H₂O* dissociation to OH* + H* on CH₂CHCHCH₂/Ru(0001) with 2.0 CH₂CHCHCH₂ species/nm², 1.02 nm² of surface per periodic cell; r2SCAN+rVV10//rev-vdW-DF2 (remark: the same calculation in rev-vdW-DF2 missed its lab check on clean surfaces' barriers); forward barrier Ea,fwd, referenced to the adsorbed reactant 0.63 eV; ETS − E(separately adsorbed products) 1.30 eV; ΔETS relative to the clean surface (gas-phase reference for both) -0.03 eV
single carbon atom on the (0001) face of zinc; transition-state theory on PBEsol (remark: the same calculation in r2SCAN+rVV10 missed its lab check on barriers; the adatom is partly embedded, or the surface buckles under it; the prefactor is assumed, and may be tenfold off); adatom hop rate per path along the easy diffusion direction at 25 °C 58000 s⁻¹; adatom hop rate per path along the easy diffusion direction at 100 °C 3e+06 s⁻¹; adatom hop rate per path along the easy diffusion direction at 250 °C 2.9e+08 s⁻¹; adatom hop rate per path along the easy diffusion direction at 400 °C 3.9e+09 s⁻¹
Hf1 O4 Si1 in I4₁/amd, F–N complex (FO–NO), charge +1, spin 1/2, about Cs symmetry, nucleus: O with 1 Si at 1.63 Å and 2 Hf at 2.11 to 2.29 Å, 2.76 Å from the atom with the most spin, mean of 2 alike; PBEsol on HSE06 geometries; ¹⁷O isotropic hyperfine coupling constant -8.98 MHz; uniaxial hyperfine constant b of the oxygen-17 nucleus (A∥ = a + 2b) -5.85 MHz; Voronoi atomic spin population ρ 0.036 electrons
B-substituted InP (F-43m, 3.12% B occupancy on the In site, 6.1×10²⁰ cm⁻³), ordered doping with neutral centers, lattice parameters constrained to undoped r2SCAN+rVV10 values, excluding spin-orbit coupling; TASK on r2SCAN geometries (remark: not checked against measurements); conduction electron group velocity as a fraction of the undoped band's at the filling level for one electron per dopant atom, corrected for folding by the dopant superlattice 0.86; fraction of spectral weight remaining in the unfolded conduction band at the one-electron-per-dopant filling level 87 %; B character of the conduction band at the Fermi level corresponding to one electron per dopant 2.9 %; pre-doping CB weight on the replaced atom at EF for 1 e⁻ per dopant 1.7 %
initially bare 4H-SiC(11-20), after adsorbing 18.6 H per nm², removal of one surface atom as SiH3(g), 1.07 nm² cell; r2SCAN+rVV10 (remark: not checked against measurements; a rebuilt layer, which a real surface needn't reach; an upper bound); energy required for removal at the least strongly held site found, any ligands being taken from the surface 3.00 eV
In-Ga-O in the amorphous phase (In:Ga at. ratio 1:2), Ga atom (bonded to 4 O at 1.77 to 1.87 Å), quenched sample no. 7, free of defects; r2SCAN with semicore states (remark: such values missed their lab check; a learned potential made the glass; the sign means little, as η is near 1); C_Q (e²qQ/h) of ⁷¹Ga -21.0 MHz
Hf1 O4 Zr1 in Pc, Y–Y complex (YHf–YZr), polar orthorhombic phase, Hf and Zr in alternate (001) planes, charge -1, spin 1/2, about C1 symmetry, nucleus: Zr with 7 O at 1.98 to 2.26 Å, 3.09 Å from the atom with the most spin; hybrid DFT (HSE06) (remark: this charge is never the stable one; the isotropic part is numerically unsure by about 3 MHz; the isotropic part lacks core polarization); ⁹¹Zr hyperfine interaction tensor eigenvalue closest to zero 2.28 MHz; zirconium-91 principal hyperfine coupling (intermediate in magnitude) 2.91 MHz; largest-magnitude principal value of the ⁹¹Zr hyperfine tensor 3.10 MHz
monoclinic HfO₂, La–Cu complex (La_{Hf}–Cuᵢ), total spin moment of 1 μB in the -1 charge state and 0 μB in the -2 charge state; hybrid DFT (HSE06) (remark: one charge is never the lowest (negative U); such values missed their lab check); reorganisation energy λ for q = -1, starting at the q = -2 equilibrium geometry 1.01 eV; mean number of phonons emitted (Huang–Rhys factor) on relaxing in charge state -1 from the charge -2 geometry 28; ħΩ (charge -1, -1/-2 configuration coordinate) 29 meV; reorganisation energy λ for q = -2, starting at the q = -1 equilibrium geometry 0.96 eV; mean number of phonons emitted (Huang–Rhys factor) on relaxing in charge state -2 from the charge -1 geometry 26; ħΩ (charge -2, -1/-2 configuration coordinate) 31 meV
MgO in Fm-3m, B on Mg's site, charge 0, C3v symmetry; DFT (r2SCAN); mean B–O distance (defect B to 3 O neighbours) 1.548 Å; total spin magnetic moment 1 μ_B
W(110) (clean surface), ordered monolayer of the carboxylic acid C7HF5O2 (R-COOH → RCOO* + ½ H2, R = pentafluorophenyl), molecules packed at 3.54 per nm², 2 to a cell; r2SCAN+rVV10 on rev-vdW-DF2 geometries (remark: not checked against measurements; a carboxylate has bent over, and binds through its carbon too); average reaction energy per adsorbate (uncoated surface and gas as reference, negative = favourable) -2.86 eV
Hhfac adsorbed on Al/Cu-terminated θ-CuAl2(101), Hhfac: hexafluoroacetylacetone (enol); rev-vdW-DF2 (remark: this method missed its lab check); ΔE_ads (negative for stable adsorption) -1.86 eV; E_f (vs. H₂O(g), CH₄(g), HF(g), H₂(g)) 7.89 eV
hydrogen interstitial defect in a-In-Nb-O, In/Nb = 5/1, mean value over the sites; DD-PBE0 (remark: a learned potential made the glass; not checked against measurements; single trapped electrons weren't searched, and may be lower in hybrids); (+1/-1) transition level below the conduction band minimum (only hydride configurations counted for charge -1) -0.50 eV
amorphous indium gallium zinc oxide with an atomic ratio of In:Ga:Zn = 2:1:3, Ga atom (bonded to 5 O; 3.07 Å from the defect) at an O vacancy (charge +2; the missing O was bonded to 3 In and 1 Ga; nearest metals In at 2.2 Å, In at 2.3 Å, In at 2.5 Å, Ga at 2.6 Å and Ga at 3.1 Å); DFT (r2SCAN) (remark: such values missed their lab check; a learned potential made the glass); C_Q (e²qQ/h) of ⁷¹Ga 6.1 MHz; asymmetry ηQ of the quadrupole coupling tensor 0.62
wurtzite AlN in P6₃mc, Ti–Y complex (TiAl–YAl), charge 0, spin 1/2, about Cs symmetry, nucleus: Ti with 4 N at 1.96 to 2.05 Å, part of the defect and with the most spin; r2SCAN on HSE06 geometries (remark: transition-metal guests' couplings missed their lab check; the orbital term is left out, and may be large; in a test radical the isotropic part was over 25% off the all-electron value); A_dip(⁴⁷Ti) (A∥ = A_iso + 2A_dip) 11.7 MHz
bixbyite In₂O₃, Sn–vacancy complex (SnIn–VO), In site surrounded by 6 O atoms averaging 2.19 Å away, m_tot(q = +2) = 1 μB, m_tot(q = +1) = 0 μB; HISS (remark: one charge is never the lowest (negative U); the pair isn't bound at some charges; such values missed their lab check); optical ionization energy (vertical) for electron detrapping from charge +1 1.95 eV
bare rutile TiO₂(110), recoil ejection of O from the surface, PKA: O with 3 O–Ti bonds to the surface, depth from topmost atom: 1.11 Å, E_PKA = 11.02 eV, direction: outward normal, cell: 1.15 nm², temperature: 0 K, one trajectory; r2SCAN molecular dynamics; O height change z(4.73 fs) − z(0) 0.54 Å; O height change z(9.81 fs) − z(0) 1.07 Å; O height change z(14.77 fs) − z(0) 1.51 Å; O height change z(22.36 fs) − z(0) 2.03 Å; O height change z(31.95 fs) − z(0) 2.54 Å; O height change z(43.61 fs) − z(0) 3.02 Å